Computed values

With DFT-PBEsol, we obtain for Hf3TiO8 (Pmm2) a lattice constant a of 3.504 angstrom, a lattice constant b of 7.040 angstrom, a cell parameter along the c axis of 5.140 angstrom, a density of 9.315 g/cc and a mean NN distance of 1.992 angstrom.